Calculated properties

Ni₂CoFe₂Mn(1 1 0) (space group P4mm), 6.9 Å thick film by DFT-PBEsol → spin polarization near the Fermi level -34.75 %, largest single-site spin moment (m_max) 3.738 μ_B
TiCo6Si6 (space group P-31m), Ga substituting for Si (site 1 of 3), 1 in 18 by DFT-HSE06 (remark: doubtful: the cells may be in different spin or electronic states, so their differences needn't come from the stated change) → spin polarization near the Fermi level -2.40 %, M_tot per cell 3.784 μ_B
Mg₉Ca₂Ba (space group R3̄m), Ti_Ca, 16.7% Ti substitution by DFT-PBEsol → spin polarization near the Fermi level 5.85 %
Ni₁₄MoGe (space group P4/mmm) by DFT-PBEsol (remark: doubtful: the average over energy may be far from the value at the Fermi level itself, and can even change the other way) → spin polarization near the Fermi level -25.50 %
Ni₃ErSi₂ (space group P6/mmm) by DFT-HSE06 (remark: doubtful: the run may have ended in a false, metastable or unconverged electronic or spin state) → spin polarization near the Fermi level -43.78 %, largest single-site spin moment (m_max) 2.510 μ_B
Ga₂TiHf₂ (space group P4/mbm), Pb_Ga, 1 in every 12 substituted by DFT-PBEsol (remark: doubtful: the cells may be in different spin or electronic states, so their differences needn't come from the stated change) → spin polarization near the Fermi level -0.22 %, M_tot per cell 2.053 μ_B, largest single-site spin moment (m_max) 0.522 μ_B
PuSrO₄ (space group R3̄m) by DFT-r2SCAN (remark: doubtful) → spin polarization near the Fermi level 99.98 %
Ir₃Ca₅O₁₂ (space group P6̄2m), Co_Ir, 1 in every 6 substituted by DFT-r2SCAN → spin polarization near the Fermi level 8.12 %, M_tot per cell 0.682 μ_B, largest single-site spin moment (m_max) 2.641 μ_B
Ni₂PtCo (space group I4̄m2), Nᵢ×, 32-atom supercell by DFT-r2SCAN → spin polarization near the Fermi level -65.60 %, largest single-site spin moment (m_max) 2.101 μ_B
NiPd₂F₈(1 0 0) (space group C2/m), 8.9 Å thick film by DFT-r2SCAN (remark: not the ground state; doubtful) → spin polarization near the Fermi level 21.96 %
Sc7RuN8 (space group P4/mmm), far pair by DFT (LDA) (remark: doubtful: the smearing may have much effect on the result) → spin polarization near the Fermi level -4.53 %, M_tot per cell 0.542 μ_B, largest single-site spin moment (m_max) 0.164 μ_B
Ni₄CoFe₅(1 1 0) (space group P4/mmm), 5.2 Å thick film by DFT-r2SCAN (remark: doubtful) → spin polarization near the Fermi level -60.10 %
CuPd₁₄Ta (space group P4/mmm), Fe_Pd (site 3 of 5), 1 in every 28 substituted by DFT-PBEsol → spin polarization near the Fermi level -5.28 %, M_tot per cell 4.435 μ_B, largest single-site spin moment (m_max) 3.334 μ_B
Sn₂TiIn₃O₆ (space group C2/m) by DFT (LDA) (remark: doubtful) → spin polarization near the Fermi level 0.48 %
HgEu (space group Pm3̄m), V_Eu×, 32-atom supercell by DFT-PBEsol → spin polarization near the Fermi level 79.02 %, M_tot per cell 105.5 μ_B, largest single-site spin moment (m_max) 6.851 μ_B
Tl₃Ho(1 1 1) (space group Pm3̄m), 8.1 Å thick film by DFT-PBEsol (remark: doubtful) → spin polarization near the Fermi level -67.42 %